Simulation summary

Compound  Symmetry  Case  Method  Lowest q = 0 optical phonon frequency ν_opt (minus sign if imaginary) [cm^-1]  Average high-frequency dielectric constant  Direction-averaged n(0)
B₂PAs  R3m  under biaxial strain of -2.4% in the (101̄0) plane  GGA-PBEsol  170.4  9.583  3.096